First-principles data

With DFT-LDA, we obtain for WSi₂ (tungsten silicide) (space group #225) (remark: doubtful: it includes the strain energy of another functional's geometry) an energy relative to the MoSi₂-type phase of 903.7 meV per atom.